Q: What does DD-RSH-CAM give for a substitutional fluorine impurity at the sulfur site in Ge₄SeS₃ in P-1, No. 2 (an ordered alloy, on the 2i site with 3 Ge neighbours at a mean 2.44 Å)?
A: The nearest-neighbour distance dNN of F (neighbour: Ge), charge +1 is 1.99 Å, the Δr(F) from the lattice site, q = +1 is 0.64 Å, the nearest-neighbour distance dNN of F (neighbour: Ge), charge -1 is 1.81 Å and the Δr(F) from the lattice site, q = -1 is 1.04 Å.